First-principles data

Compound, Symmetry, System, Functional, Remark, Result
Tl3TaS4, No. 217, "substitutional Mo on the Ta site (Mo_Ta), 1 in every 4 substituted", r2SCAN meta-GGA, -, net μ_spin per cell 0.998 μ_B; max. atomic spin moment m_s 0.751 μ_B
Pd6ZnSi, No. 139, "(1 0 0) surface plane, thickness t = 4.0 Å", HSE06 hybrid DFT, doubtful, electron work function 4.95 eV
Ba2HfNbO6, No. 139, "substitutional P on the O site (P_O), 1 in every 18 substituted", SevenNet-0 (machine-learned potential), -, energy of substitution 5.75 eV
ScHfGe4, No. 38, "(0 1 0) surface plane, thickness t = 7.6 Å", r2SCAN meta-GGA, -, electron work function 4.50 eV
Sr2FeTaO6, Fm-3m, "neutral O vacancy, 30-atom cell", r2SCAN meta-GGA, not the ground state, net μ_spin per cell 13 μ_B
Mg2TiGa, No. 123, -, rMS-RPBEl, -, electronic DOS in a window of about ±0.4 eV centered on the Fermi energy 0.547 states/eV per atom
Ag4Br3I, I-42m, "neutral I vacancy, 32-atom cell, from the pure elements", DFT (PBEsol), "doubtful: the cell, or its vacuum, may be too small for this result", ΔE_f 2.17 eV
IrPt2, No. 164, "(10-10) surface plane, thickness t = 7.2 Å", MS0, doubtful, electronic DOS in a window of about ±0.2 eV centered on the Fermi energy 1.374 states/eV per atom
ZrPd5In4, No. 123, -, DFT (PBEsol), -, atomic volume 17.5 Å³/atom
V2Al, No. 139, -, MS1, -, electronic DOS in a window of about ±0.4 eV centered on the Fermi energy 0.940 states/eV per atom
Pt2CuAl, P4/mmm, "Li substituting for Al, 25% Li", DFT (PBEsol), -, electronic DOS in a window of about ±0.4 eV centered on the Fermi energy 0.404 states/eV per atom
Sc2TiZnN, No. 10, "substitutional Ga on the Zn site (Ga_Zn), 1 in every 6 substituted", WC, -, electronic DOS in a window of about ±0.4 eV centered on the Fermi energy 0.577 states/eV per atom
HfCu2Al, No. 194, "(10-10) surface plane, thickness t = 10.8 Å", BEEF-vdW, -, electronic DOS in a window of about ±0.2 eV centered on the Fermi energy 0.531 states/eV per atom
Cs3H2F, No. 139, "(1 1 0) surface plane, thickness t = 12.2 Å", DFT (PBEsol), -, ionization energy 3.02 eV
BaAu3Si, No. 160, "(11-20) surface plane, thickness t = 10.1 Å", DFT (PBEsol), "doubtful: the cells may differ in a second way, such as a distortion that only some of them made, so their differences needn't come from the stated change", electron work function 3.96 eV
CaRuO3, No. 62, "(0 0 1) surface plane, thickness t = 10.6 Å", DFT (PBEsol), doubtful, E_surf 1.35 J/m2
HfNiSi3, No. 65, "(1 0 0) surface plane, thickness t = 7.7 Å", HISS, -, calculated band gap E_g 0.00 eV
BaPbRhGe2, No. 42, -, PET-OMat-S (machine-learned potential), -, atomic volume 24.5 Å³/atom
Ga4AlP3Sb2, No. 8, "neutral vacancy on the P sublattice (V_P) (next to 1 Al and 3 Ga), supercell size: 30 atoms, reference: pure elements", HSE06 hybrid DFT, doubtful: it includes the strain energy of another functional's geometry, ΔE_f 3.78 eV
LaYMo2N6, No. 6, -, DFT (PBEsol), doubtful, hole effective mass m_h* harmonically averaged over directions 1.359 mₑ
CsKMg2Sb2, No. 99, -, HSE06 hybrid DFT, -, bulk modulus K 18 GPa
CmCl3, No. 176, -, DFT (PBEsol), -, total magnetic moment per atom 1.75 Bohr magnetons per atom
Sr2PtAl, R3m, "(11-20) surface, 6.5 Å film", MS-B86bl, -, electronic DOS in a window of about ±0.2 eV centered on the Fermi energy 0.846 states/eV per atom
AlGaPSb, No. 6, -, HSE12, -, calculated band gap E_g 0.96 eV